Computed values

| Formula | Space group | Case | Method | Remark | Result |
|---|---|---|---|---|---|
| Na3HTe | P6_3/mmc, No. 194 | - | derived from AMSET without the carriers' screening of phonons (r2SCAN's bands fitted to HSE06's, with spin-orbit coupling), and from the phonons' Boltzmann equation (r2SCAN) | - | dimensionless figure of merit at 900 K, optimized over hole concentration, with the phonon thermal conductivity scaled from 300 K 0.67 |
| TiNb4MoGa2 | P-4m2, No. 115 | - | r2SCAN | - | bulk modulus K 171 GPa |
| ReNiB | Pnma, No. 62 | - | r2SCAN, with independent particles | - | film k at 365 nm 2.33; film RI at 365 nm 2.71 |
| Ag3Au3Ge4Si6P12 | R3m, No. 160 | (31-42)-oriented surface | r2SCAN | may be polar | surface energy per unit area 1.04 J/m^2 |
| Cu2Ag6Zn3Si2 | I-43m, No. 217 | - | r2SCAN | - | D_calc 8.69 g/cc; cohesive energy Ec 2.94 eV atom⁻¹; DOS at the Fermi level 0.191 per eV per atom |
| Ca2NiCuH6 | Fm-3m, No. 225 | - | r2SCAN | - | bulk modulus K 90 GPa |
| Y2W3O12 | C2/c | temperature: 300 | r2SCAN | - | fractional four-phonon contribution to the inverse lifetime of heat-carrying phonons at room temperature from Boltzmann transport theory at the r2SCAN level 8.2 %; κ-weighted median phonon MFP (r2SCAN, BTE, 300 K) 11.6 nm |
| BaY4Ge3Si2O17 | P2_1/m, No. 11 | - | HSE06 | - | theoretical band gap 5.72 eV |
| ordered Sn0.5Ge0.5Te | P6_3mc, No. 186 | (0001)-oriented surface | r2SCAN | - | surface energy per unit area 0.04 J/m^2 |
| BeCo2O4 | Fd-3m, No. 227 | - | DD-r2SCANH | - | theoretical band gap 4.08 eV |
| Mg2PtCu | Fm-3m | - | r2SCAN+rVV10 | - | formation enthalpy -0.50 eV atom⁻¹ |
| Lu2Ni2O7 | Fd-3m | (111) surface, no spin | r2SCAN+U | may be polar | surface energy per unit area 1.55 J/m^2 |
| Pd3AuO4 | Cmmm, No. 65 | - | Meep, on r2SCAN | - | polarization extinction ratio (PER) of the wire grid at 193 nm 27.5 dB; 193 nm transmittance as a wire-grid polarizer 28 % |
| InS | Fm-3m, No. 225 | - | G0W0 from r2SCAN | - | G0W0 electron lifetime at 2 eV 6.8 fs; electron inelastic mean free path λ at 2 eV in the G0W0 approximation 5.4 nm; electron inelastic mean free path λ at 5 eV in the G0W0 approximation 1.4 nm; τh at 2 eV (G₀W₀) 3.3 fs; inelastic scattering length of holes at 2 eV in the G0W0 approximation 3.2 nm |
| CuAsTeSe | Pnma, No. 62 | temperature: 600, bands: hse06, carriers: holes, doping: 19 | perturbation theory (r2SCAN) | - | high-frequency dielectric constant used as input to AMSET 17.4 |
| BaPt2Cu | R-3m | - | r2SCAN | - | volume 23.6 A^3/atom |